1. the reaction SiCl2F* → SiCl2* + F* on Si-terminated tetragonal MoSi2(112): rev-vdW-DF2 (remark: not checked against measurements) reaction energy (each species adsorbed separately) -0.20 eV
2. reaction 2 Rh(acac)3(g) + 9 Al(N(CH3)2)3(g) + 15/2 H2(g) → Rh2Al9(s) + 6 CH3CHCH2(g) + 27 CH3NCH2(g) + 6 C2H4(g) + 12 H2O(g), acac: acetylacetonate: r²SCAN+rVV10//rev-vdW-DF2 (remark: this method missed its lab check, putting depositions too far uphill) electronic reaction energy 34.60 eV, reaction free energy with each gas at 1 bar (200 °C) 5.72 eV, reaction free energy with each gas at 1 bar (300 °C) 0.13 eV, reaction free energy with each gas at 1 bar (400 °C) -5.41 eV